Calculated properties

With r2SCAN, we obtain for RaAlSi₅O₂N₇ in #1 a N 2p orbital occupancy per atom of 4.6 and a band center ε_2p − E_VBM of occupied N states of -3.40 eV. Calculations on C₁₅H₁₈ClF₂NO in #5 with r²SCAN+rVV10 yield a N 2p orbital occupancy per atom of 3.3, a band center ε_2p − E_VBM of occupied N states of -7.42 eV, a Cl 3p orbital occupancy per atom of 5.7, a band center ε_3p − E_VBM of occupied Cl states of -0.27 eV, a F 2p orbital occupancy per atom of 5.3 and a band center ε_2p − E_VBM of occupied F states of -5.91 eV. Calculations on M-dysprosium niobate with r2SCAN yield a Dy 5d orbital occupancy per atom of 1.1, a band center ε_5d − E_VBM of occupied Dy states of -2.91 eV, a Nb 4d orbital occupancy per atom of 2.6, a band center ε_4d − E_VBM of occupied Nb states of -3.43 eV, an O 2p orbital occupancy per atom of 4.8 and a band center ε_2p − E_VBM of occupied O states of -2.12 eV. With r2SCAN, we obtain for Sc₅ZrZn₆ in #65 a Sc 3d orbital occupancy per atom of 2.1, an occupied Sc 3d band center relative to the Fermi level of -1.56 eV, a Zr 4d orbital occupancy per atom of 3.6, an occupied Zr 4d band center relative to the Fermi level of -1.62 eV, a Zn 3d orbital occupancy per atom of 9.9 and an occupied Zn 3d band center relative to the Fermi level of -7.23 eV. With r2SCAN, we obtain for Sc₆Sb₂P in #189 a P 3p orbital occupancy per atom of 4.0 and an occupied P 3p band center relative to the Fermi level of -3.91 eV. With r2SCAN, we obtain for Cs₂BaTa₂O₇ in #139 a Cs 5p orbital occupancy per atom of 5.9, a band center ε_5p − E_VBM of occupied Cs states of -7.09 eV, a Ba 5p orbital occupancy per atom of 5.9, a band center ε_5p − E_VBM of occupied Ba states of -10.12 eV, a Ta 5d orbital occupancy per atom of 2.4 and a band center ε_5d − E_VBM of occupied Ta states of -3.38 eV. With r²SCAN+rVV10, we obtain for C₁₄H₈ClCrHgNO₃ in #4 a N 2p orbital occupancy per atom of 3.6, a band center ε_2p − E_VBM of occupied N states of -4.28 eV, a H 1s orbital occupancy per atom of 0.7, a band center ε_1s − E_VBM of occupied H states of -6.56 eV, a Cr 3d orbital occupancy per atom of 5.2 and a band center ε_3d − E_VBM of occupied Cr states of -1.33 eV. With r2SCAN, we obtain for Zr₃Zn₃Al in #44 a Zr 4d orbital occupancy per atom of 3.4, an occupied Zr 4d band center relative to the Fermi level of -1.58 eV, a Zn 3d orbital occupancy per atom of 9.9, an occupied Zn 3d band center relative to the Fermi level of -7.24 eV, an Al 3p orbital occupancy per atom of 2.8 and an occupied Al 3p band center relative to the Fermi level of -2.69 eV. With r²SCAN+U, we obtain for Ho2NiB4O10 in P21/c a Ho 5d orbital occupancy per atom of 1.2, a band center ε_5d − E_VBM of occupied Ho states of -3.48 eV, a Ni 3d orbital occupancy per atom of 8.2, a band center ε_3d − E_VBM of occupied Ni states of -2.62 eV, a B 2p orbital occupancy per atom of 1.0 and a band center ε_2p − E_VBM of occupied B states of -5.85 eV. With r2SCAN, we obtain for LaPdAl₄ in #51 an Al 3p orbital occupancy per atom of 2.0 and an occupied Al 3p band center relative to the Fermi level of -3.55 eV. With r²SCAN+U, we obtain for Ni₂MnV₃(PO₄)₆ in #1 a P 3p orbital occupancy per atom of 1.0, a band center ε_3p − E_VBM of occupied P states of -6.95 eV, an O 2p orbital occupancy per atom of 5.0 and a band center ε_2p − E_VBM of occupied O states of -4.75 eV. With r2SCAN, we obtain for Ca₃Al₂Ge₄ in #12 an Al 3p orbital occupancy per atom of 2.1, an occupied Al 3p band center relative to the Fermi level of -4.06 eV, a Ge 4s orbital occupancy per atom of 1.5, an occupied Ge 4s band center relative to the Fermi level of -7.99 eV, a Ge 4p orbital occupancy per atom of 3.5 and an occupied Ge 4p band center relative to the Fermi level of -2.02 eV. With r²SCAN+rVV10, we obtain for Rb2LaCeSe4 in P2/m a Ce 4f orbital occupancy per atom of 1.2, a band center ε_4f − E_VBM of occupied Ce states of -0.23 eV, a Se 4p orbital occupancy per atom of 4.8 and a band center ε_4p − E_VBM of occupied Se states of -2.53 eV. Calculations on Nb₄AlSb₂ in #140 with r2SCAN yield a Sb 5p orbital occupancy per atom of 3.4 and an occupied Sb 5p band center relative to the Fermi level of -3.41 eV. Calculations on Ba2SnGe3 in Fmmm with r2SCAN yield a Ba 5p orbital occupancy per atom of 6.0, an occupied Ba 5p band center relative to the Fermi level of -13.83 eV, a Sn 5s orbital occupancy per atom of 1.6, an occupied Sn 5s band center relative to the Fermi level of -7.07 eV, a Sn 5p orbital occupancy per atom of 3.1 and an occupied Sn 5p band center relative to the Fermi level of -2.35 eV. Calculations on RbP₂IO₈ in #12 with r2SCAN yield a Rb 4p orbital occupancy per atom of 6.0, a band center ε_4p − E_VBM of occupied Rb states of -8.22 eV, a P 3p orbital occupancy per atom of 1.1, a band center ε_3p − E_VBM of occupied P states of -5.33 eV, an I 5p orbital occupancy per atom of 2.1 and a band center ε_5p − E_VBM of occupied I states of -7.81 eV. With r²SCAN+rVV10, we obtain for Cs₂CrSe₂S in #15 a S 3p orbital occupancy per atom of 4.9 and a band center ε_3p − E_VBM of occupied S states of -2.13 eV. Calculations on TiPt6Sb in P4/mmm with r2SCAN yield a Ti 3d orbital occupancy per atom of 2.7, an occupied Ti 3d band center relative to the Fermi level of -3.48 eV, a Pt 5d orbital occupancy per atom of 9.0, an occupied Pt 5d band center relative to the Fermi level of -3.86 eV, a Sb 5s orbital occupancy per atom of 1.7 and an occupied Sb 5s band center relative to the Fermi level of -10.64 eV. With r²SCAN+rVV10, we obtain for C₁₀H₁₀Cl₂N₂O₄ in #14 a C 2p orbital occupancy per atom of 2.5, a band center ε_2p − E_VBM of occupied C states of -6.07 eV, a H 1s orbital occupancy per atom of 0.6, a band center ε_1s − E_VBM of occupied H states of -6.95 eV, an O 2p orbital occupancy per atom of 4.7 and a band center ε_2p − E_VBM of occupied O states of -4.55 eV. With r2SCAN, we obtain for LiSn(CO₃)(PO₄) in #11 a Sn 5s orbital occupancy per atom of 0.6, a band center ε_5s − E_VBM of occupied Sn states of -7.93 eV, a Sn 5p orbital occupancy per atom of 0.9, a band center ε_5p − E_VBM of occupied Sn states of -5.60 eV, a C 2p orbital occupancy per atom of 1.4 and a band center ε_2p − E_VBM of occupied C states of -5.22 eV. Calculations on LaRhGa in #62 with r2SCAN yield a Ga 4s orbital occupancy per atom of 1.2, an occupied Ga 4s band center relative to the Fermi level of -6.57 eV, a Ga 4p orbital occupancy per atom of 1.9 and an occupied Ga 4p band center relative to the Fermi level of -2.45 eV. With r²SCAN+rVV10, we obtain for KNH₂SeO₃ in #14 a Se 4p orbital occupancy per atom of 1.5, a band center ε_4p − E_VBM of occupied Se states of -5.05 eV, an O 2p orbital occupancy per atom of 4.9 and a band center ε_2p − E_VBM of occupied O states of -1.75 eV. Calculations on calcium digermanide in #164 with r2SCAN yield a Ge 4s orbital occupancy per atom of 1.5, an occupied Ge 4s band center relative to the Fermi level of -9.14 eV, a Ge 4p orbital occupancy per atom of 3.1 and an occupied Ge 4p band center relative to the Fermi level of -3.49 eV. Calculations on C₁₅H₁₆Cl₂N₂Pd in #2 with r²SCAN+rVV10 yield a N 2p orbital occupancy per atom of 3.5, a band center ε_2p − E_VBM of occupied N states of -5.49 eV, a H 1s orbital occupancy per atom of 0.7, a band center ε_1s − E_VBM of occupied H states of -5.82 eV, a Pd 4d orbital occupancy per atom of 8.8 and a band center ε_4d − E_VBM of occupied Pd states of -1.55 eV.